diamond-cubic germanium (Fd-3m), substitutional Co (Co_Ge), at the measured lattice, charge -2, spin 3/2, about Td symmetry, nucleus: Ge with 4 Ge at 2.45 to 2.46 Å, 8.01 Å from the atom with the most spin, mean of 12 alike | PBEsol on HSE06 geometries (remark: the isotropic part lacks core polarization) | ⁷³Ge Fermi contact hyperfine interaction -2.28 MHz | uniaxial part (A∥ − A_iso)/2 of the Ge-73 hyperfine tensor -0.14 MHz
zinc-blende Si0.5Ge0.5, Co interstitial (Co_i), an ordered alloy, charge +1, spin 1, about Td symmetry, nucleus: Ge with 4 Si at 2.40 Å, 4.86 Å from the atom with the most spin, mean of 4 alike | HSE (remark: the isotropic part lacks core polarization) | ⁷³Ge Fermi contact hyperfine interaction 1.25 MHz | uniaxial part (A∥ − A_iso)/2 of the Ge-73 hyperfine tensor 0.05 MHz
alpha-quartz germanium(IV) oxide, N-Y pair (N_O–Y_Ge), charge +1, spin 1/2, about C1 symmetry, nucleus: Ge with 4 O at 1.70 to 1.84 Å, 2.73 Å from the atom with the most spin | HSE (remark: a lower, rearranged state exists; the isotropic part lacks core polarization) | ⁷³Ge Fermi contact hyperfine interaction 5.50 MHz | uniaxial part (A∥ − A_iso)/2 of the Ge-73 hyperfine tensor -0.24 MHz